DFT results

Mo2O2Cl8 as a crystalline solid (P-1 phase, molecular solid, 1 formula unit in each primitive cell) was studied in rev-vdW-DF2 (remark: this method missed its lab check on differences between like compounds; melting and decomposition are ignored; this functional's sublimation energies depend on the pseudopotentials), where its log10 vapour pressure (Pa) at -25 °C equals -0.1, its log10 vapour pressure (Pa) at 25 °C equals 2.4, its log10 vapour pressure (Pa) at 75 °C equals 4.2 and its T_subl at p_sat = 1 Torr equals 292 K.